We ran r2SCAN on a (1 0 0)-oriented surface of Ti$_{5}$Se$_{4}$ (I4/m, no. 87) (Se-terminated, with Ti beneath) and found that its outward relaxation of surface Se atoms relative to the slab center is 0.09 Å.